[DFT-r2SCAN] (3 1 0) Al surface (space group Fm-3m), 15.8 Å slab, with a stepped cut in a cell of 6.31 × 7.98 Å, for the Al atom 1.05 Å below the outermost atom: Bader effective charge Q = 0.09 e, minimum Al-Al distance = 2.738 angstrom
[DFT-r2SCAN] (2 1 0) MgO surface (space group Fm-3m), 15.9 Å slab, cut between atomic planes 0.94 Å apart, with Mg and O outermost on both sides, reconstructed in a cell of 4.20 × 9.38 Å, for the Mg atom 0.95 Å below the outermost atom: Bader effective charge Q = 1.67 e, closest Mg-O contact = 2.02 angstrom
[DFT-r2SCAN] (1 0 0) RuAl surface (space group Pm-3m), 17.9 Å slab, cut between atomic planes 1.49 Å apart, with Ru outermost on one side and Al on the other, reconstructed in a cell of 4.22 × 4.22 Å, on the side cut with Ru outermost, for the outermost Ru atom (remark: r2SCAN probably overstates the clean faces' magnetism): Bader effective charge Q = -0.98 e, closest Ru-Al contact = 2.459 angstrom, atomic moment μat = 0.89 μ_B
[DFT-r2SCAN] (1 1 1) ZrC surface (space group Fm-3m), 16.3 Å slab, with a stepped cut in a cell of 6.66 × 6.66 Å at 60°, for the C atom 0.02 Å below the outermost atom (remark: may depend on the slab's thickness; r2SCAN probably overstates the clean faces' magnetism): Bader effective charge Q = -1.00 e, minimum C-C distance = 1.331 angstrom, atomic moment μat = 0.02 μ_B
[DFT-r2SCAN] (01-12) AlN surface (space group P63mc), wurtzite structure, 18.3 Å slab, with a stepped cut in a cell of 6.21 × 7.96 Å at 67°, on one of the slab's two faces, for the N atom 1.19 Å below the outermost atom (remark: may depend on the slab's thickness): Bader effective charge Q = -2.39 e, closest N-Al contact = 1.845 angstrom
[DFT-r2SCAN] TiN (space group Fm-3m), (111) surface, 17.1 Å slab, with a stepped cut in a cell of 5.98 × 5.98 Å at 60°, on one of the slab's two faces, for the N atom 2.18 Å below the outermost atom (remark: r2SCAN probably overstates the clean faces' magnetism): Bader effective charge Q = -1.67 e, closest N-Ti contact = 1.974 angstrom